| Compound | Method | Remark | Thermochemical onset at 0 K [eV] |
|---|---|---|---|
| H-loss channel forming Mo(O)H⁻ in DEA to gaseous Mo(O)H2 | r2SCAN-D4//ωB97X-D3(BJ) | not checked against measurements; a ground state's spin is unsure | 1.62 |